Within DFT-HSE06, the Si-on-C substitutional center near the interface of SiO$_{2}$ with the polar basal planes of 4H-SiC (3.0 Å into the 4H-SiC from interface 2, the C face, (000-1), of 4H-SiC against SiO2, at a site bonded to 4 Si) (remark: one site in one model; a metastable level; this method missed its lab check) is found to have a position of the -1/-2 charge transition level relative to the valence-band maximum of 4H-SiC of 3.01 eV, a -1/-2 ionization level below the CBM of 4H-SiC of 0.12 eV, a (-1/-2) charge transition level above the a-SiO$_{2}$ VBM of 5.41 eV and a trap depth below the conduction band of amorphous SiO$_{2}$, -1/-2 transition of 2.07 eV.